Simulation summary

crystal; symmetry; system; functional; remark; result
(110)-oriented AlZnCa₄ surface; P4/mmm; 13.0 Å thick film; HSE; doubtful; density of states within about 0.2 eV of the Fermi energy 0.603 states/eV per atom
Al₂Si₂S₃O₃; P1; -; SevenNet-l3i5 (machine-learned potential); -; cell volume per atom 14.7 Å^3/atom
TiAlScO₅; Cmc2₁; nitrogen at the oxygen position (site 4 of 5), 1 of 30 replaced; r2SCAN+rVV10; -; calculated E_gap (HOMO-LUMO) 1.072 eV
Cu₄AgLa₂Ge₃; P4̄m2; gallium at the germanium position (4-fold site), 1 of 12 replaced; HSEsol; -; density of states within about 0.4 eV of the Fermi energy 0.320 states/eV per atom